Simulation summary

gas-phase ligand exchange Rh(Me-amd)(CO)2 + Al(CH3)3 → Rh(CH3)(CO)2 + Al(Me-amd)(CH3)2, Me-amd: N,N'-dimethylacetamidinate | ωB97X-D3(BJ) | new Rh–C bond length in the first product 2.04 Å | Mayer's bond order for the new rhodium-carbon bond in the first-listed product 0.86 | first product's Hirshfeld charge on rhodium 0.23 e | Al-N distance (new bond, second product) 1.94 Å | Mayer bond order of the new Al-N bond in the second product 1.28 | Al Hirshfeld charge (product 2) 0.49 e